Calculated properties

Compound, Space group, Method, Remark, E_form [eV/atom]
LaLu₃Se₄F₄, "Imm2, no. 44", rev-vdW-DF2, doubtful: it includes the strain energy of another functional's geometry, -2.8
AgCu₂Sn, "Ama2, no. 40", r²SCAN, -, 0.1
RuAl2, Fm-3m, GGA-PBEsol, -, -0.3
Zn₆Se₅O, "Pm, no. 6", PBEsol+D3(BJ), doubtful: it includes the strain energy of another functional's geometry, -0.6
ordered HgS₀.₂₅Te₀.₇₅, "P3m1, no. 156", MS1, -, -0.2
ordered HgS₀.₄Se₀.₄Te₀.₂, "Imm2, no. 44", GGA-PBEsol, -, -0.2
ScLiS₂, "P3m1, no. 156", GGA-PBEsol, -, -1.8
Zr₄AuSnC₂, "P6̄m2, no. 187", MACE-MPA-0 (machine-learned potential), -, -0.8
YNbO4, P2/c, GGA-PBEsol, -, -3.3
RbScC2O6, R-3, GGA-PBEsol, -, -2.2
Ra₂YAsO₆, "Fm3̄m, no. 225", r²SCAN, -, -2.7
CdHfF₆, "Fm3̄m, no. 225", HSE, -, -3.4